Calculated properties

With rSCAN, we obtain for RuPtCu2Al2 (Fmm2) (remark: doubtful: it includes the strain energy of another functional's geometry) a ΔEf of -0.12 eV per atom. With DFT (PBEsol), we obtain for RuCeSbO (P4/nmm) a crystallographic density Dx of 8.691 g/cm3, an average nearest-neighbor distance ⟨dNN⟩ of 2.459 Å, a unit-cell parameter a of 4.185 Å, a cell parameter along the c axis of 8.270 Å and a mean distance between the antimony site and the 4 closest atoms of 2.553 Å. Calculations on CuCa2PbSi2O8 (P-3m1) with LDA+U yield an average volume per atom of 11.6 Å3/atom. Calculations on Zn6SSe2Te3 (Amm2) with r2SCAN meta-GGA yield a ΔEf of -0.69 eV per atom. With HSE06 hybrid DFT, we obtain for AlIn4P3As2 (Imm2) a calculated direct band gap of 1.200 eV. With SOGGA11, we obtain for Ti3SbO2 (P-3m1) an average DOS within approximately ±0.2 eV of the Fermi level of 0.922 states/eV per atom. With MACE-MPA-0 (machine-learned potential), we obtain for Ga2CuIr2FeTi2 (P-4m2) (-1.5% biaxial (001) strain at constant perpendicular cell length) a strain energy per atom of 8.787 meV atom⁻¹ and an average in-plane stress (σxx + σyy)/2 (tensile > 0) of -7.184 GPa. Calculations on NbLuSe4 (C2/c) ((001) in-plane biaxial strain of +0.5%) with HSE06 hybrid DFT yield a calculated Eg of 0.34 eV. Calculations on CuBSSe (Cc) (-0.8% biaxial strain in the (100) plane) with r2SCAN meta-GGA yield a 50th-percentile optical transition energy of 5.424 eV, a strain energy per atom of 1.537 meV atom⁻¹ and an average in-plane stress (σxx + σyy)/2 (tensile > 0) of -1.925 GPa. With WC, we obtain for ScInN2 (P3m1) a directionally averaged hole effective mass (harmonic mean) of 0.530 m₀. Calculations on K2AlH5 (P4/mmm) with PET-OMat-S (machine-learned potential) yield an average volume per atom of 15.9 Å3/atom. With r2SCAN-L, we obtain for barium hexafluoronickelate(IV) (BaNiF6) (R-3m) (remark: doubtful) a conduction-band effective mass of 2.24 m₀. With r2SCAN+D3(BJ), we obtain for bismuth germanate (Bi4Ge3O12) (I4/mmm) a crystallographic density Dx of 9.199 g/cm3, an average nearest-neighbor distance ⟨dNN⟩ of 1.996 Å, a unit-cell parameter a of 3.698 Å, a cell parameter along the c axis of 32.88 Å and a mean first-shell distance at the Ge site of 1.871 Å. Experimentally, Bi4Ge3O12 (I-43d) has a density of 7.1 g/cm³ (single crystal). Calculations on Li3Ru2Y (P6/mmm) with r2SCAN meta-GGA yield an incompressibility of 70 GPa. With DFT (PBEsol), we obtain for Ag3Mn2 (I4/mmm) (remark: not the ground state) a magnetic moment of 1.60 μB per atom. Calculations on copper molybdate-III (P-1) with PBEsol+DMFT (remark: not the ground state) yield a largest long-lived d-shell local moment in the paramagnetic state of 0.877 μB and a maximum instantaneous local moment of a d shell of 0.965 μB. With r2SCAN meta-GGA, we obtain for ZnNaCs2F6 (Fm-3m) ((111) in-plane biaxial strain of +1%) a unit-cell parameter a of 8.738 Å, a crystallographic density Dx of 4.661 g/cm3, an average nearest-neighbor distance ⟨dNN⟩ of 2.233 Å, a shortest bond length from F to its first coordination sphere of 1.970 Å, a distance from F to its farthest first-shell neighbor of 1.970 Å and an out-of-plane strain normal to (111) of -0.694 %. Calculations on VNbRb2S4 (P-6m2) with SevenNet-0 (machine-learned potential) yield an elastic modulus C44 of 29.75 GPa, a VRH Poisson's ratio of 0.263, a polycrystalline longitudinal elastic wave velocity vl of 4.939 km s⁻¹, a vt (polycrystal) of 2.802 km s⁻¹ and a Debye temperature (elastic) of 335.2 K. Calculations on CrRuBr6 (C2/m) with r2SCAN+rVV10 yield an average volume per atom of 26.2 Å3/atom. With r2SCAN+SOC, we obtain for Hf2WZr2C5 (R-3m) (remark: doubtful: it includes the strain energy of another functional's geometry) a ΔEf of -0.87 eV per atom. Calculations on Ta6AgAu (Pm-3) with PET-MAD-S 1.6 (machine-learned potential) yield an arithmetic mean of the Voigt and Reuss shear moduli of 55.67 GPa, a Hill-averaged Young's modulus of 150.7 GPa, an elastic modulus C11 of 305.4 GPa, an elastic modulus C12 of 104.3 GPa, an elastic modulus C44 of 36.64 GPa and a VRH Poisson's ratio of 0.353. With HSE06 hybrid DFT, we obtain for Hg3Cd2S5 (R3m) (-1.2% [1-100] uniaxial strain) a unit-cell parameter a of 4.153 Å, a cell parameter along the c axis of 51.32 Å, a crystallographic density Dx of 6.358 g/cm3, an average nearest-neighbor distance ⟨dNN⟩ of 2.555 Å, a shortest bond length from Hg to its first coordination sphere of 2.561 Å and a distance from Hg to its farthest first-shell neighbor of 2.566 Å. Calculations on lithium hexahydridoplatinate(IV) (Li2PtH6) (Fm-3m) (uniaxial [110] strain of +2%, laterally clamped) with HSE06 hybrid DFT yield a calculated direct band gap of 5.549 eV, a strain energy per atom of 0.455 meV atom⁻¹ and a stress along the uniaxial loading direction (positive for tension) of 1.263 GPa. Calculations on RbIF (I4/mmm) with DFT (PBEsol) yield an average volume per atom of 29.7 Å3/atom. Calculations on Fe4TiSi3 (P4/mmm) (+2% biaxial strain in the (001) plane, other dimensions held) with TPSS yield an average DOS within approximately ±0.2 eV of the Fermi level of 0.198 states/eV per atom. With DFT (PBEsol), we obtain for Hf2ZrTiO8 (C2/m) a ΔEf of -3.46 eV per atom. Calculations on Ba5Cd (C2/m) with HSE06 hybrid DFT yield a lowest zone-centre optic mode frequency (negative when imaginary) of 32.92 cm^-1. Calculations on Al3NiCoPdHf3 (P-6) with BEEF-vdW yield a ΔEf of -0.66 eV per atom. Calculations on AgAuTl2Te8 (P-1) with EV93 yield an average DOS within approximately ±0.4 eV of the Fermi level of 0.516 states/eV per atom. Calculations on MnPt3Fe4 (Pmmm) with r2SCAN meta-GGA yield a magnetic moment of 2.18 μB per atom. Calculations on PbTi5 (Cmmm) with HSE06 hybrid DFT yield a calculated Eg of 0.00 eV. With DFT (PBEsol), we obtain for RuAgF6 (R-3) (+2.4% uniaxial strain along [0001], other dimensions held) a magnetic moment of 0.38 μB per atom.